Q: What does r²SCAN give for monoclinic Hf0.5Zr0.5O2, space group P21/c, doped with strontium (3.12% of cation sites) and containing 1.56% compensating oxygen vacancies (epitaxially strained to the (111) plane of the polar phase at -1% biaxial strain, in its own lowest-energy orientation, single Zr16Hf15SrO63 SQS) (remark: not checked against measurements; the monoclinic phase is strongly distorted)?
A: The total energy difference with respect to the Pca2_1 ferroelectric film is 20.9 meV per formula unit.